DFT results

1. near-interface oxygen interstitial in a-Al2O3/bixbyite-In2O3(001), 7.5 Å into the bixbyite In2O3 from interface 1, bonded to 1 In + 2 O at charge +2, bonded to 4 In at charge -2: r2SCAN (remark: one site in one model; the defect moves or rebonds away from this site; its depth differs with its charge; the same calculation in HSE06 missed its lab check) charge-transition level (0/-2) above the valence band edge of bixbyite In2O3 1.59 eV